First-principles data

1. w-BN (space group P63mc), (11-20) surface, 6.4 Å film: DFT-LDA electron affinity 3.29 eV [lab value: BN (cubic, F-43m): electron affinity = -0.3 eV]
2. ordered PbS0.5Se0.5 (space group R-3m), (11-20)-oriented surface, 4.3 Å thin film: DFT-LDA electron affinity 3.34 eV
3. Sb2SeTe2 (space group R3m), two-dimensional crystal, layer number N = 1: r2SCAN+D4 (remark: doubtful) electron affinity 4.59 eV
4. CuPt-ordered In2SbAs (space group R3m), (11-20) surface, 4.4 Å film: WC electron affinity 3.56 eV
5. GaAl3Sb4 (space group R3m), (11-20) surface, 8.7 Å film: r2SCAN+D3(BJ) electron affinity 4.12 eV
6. antimony sulfide (space group R-3m), two-dimensional crystal, thickness of 2 layers: HSE06@PBE electron affinity 4.94 eV
7. gray arsenic, two-dimensional crystal, thickness of 2 layers: r2SCAN+rVV10 electron affinity 4.12 eV
8. Ba2OS (space group P3m1), (11-20)-oriented surface, 4.6 Å thin film: HSE06@PBE electron affinity 1.48 eV